Calculated properties

Compound & Case & Method & Remark & Log10 of the net rate per site in s⁻¹, ignoring competing reactions (150 °C) & Log10 of the net rate per site in s⁻¹, ignoring competing reactions (250 °C) & Log10 of the net rate per site in s⁻¹, ignoring competing reactions (350 °C) & Log10 of the net rate per site in s⁻¹, ignoring competing reactions (450 °C) \\
\hline
amorphous SiO₂ with 4.1 OH per 100 Å² of surface & reaction RuCpEt(CO)2 → Ru(C5H5)Et(CO)* + CO (RuCpEt(CO)2 = dicarbonyl(cyclopentadienyl)(ethyl)ruthenium), A = 1.45 nm², P = 10 Pa & transition-state theory on optB88-vdW//r²SCAN+rVV10 & r2SCAN+rVV10 missed its lab check on sticking probabilities; one patch of a glass that a learned potential made; the slab has a lower form; with estimated vibrations & -13.8 & -11.2 & -9.5 & -8.3 \\